First-principles data

r2SCAN ΔSCF on HSE06 geometries gives an O atom (bonded to 1 P at 1.65 Å and 1 Si at 1.67 Å with an angle of 158°; bonded to the added P; 0.1 Å into the Si from the interface) at a Si dangling bond (backed by two Si and one O) with P in place of the Si (charge 0; 0.5 Å into the Si from the interface) in a stack of Al2O3-covered Si(001) (remark: atoms' shifts narrowly missed their lab check; one small model of the interface; includes this model's interface dipole) an O 1s core-level shift with respect to the mean binding energy in the interior of a-Al2O3 without the defect of -0.30 eV.

HSE06 gives the Ta_Hf–Y_Hf complex in polar orthorhombic hafnia in Pca2_1 (charge +1, spin 1/2, about C1 symmetry, nucleus: O with 3 Hf at 2.05 to 2.28 Å, 2.38 Å from the atom with the most spin) (remark: the electron may be partly the host's own) a p-orbital spin population in the atom's PAW sphere of 0.225 electrons.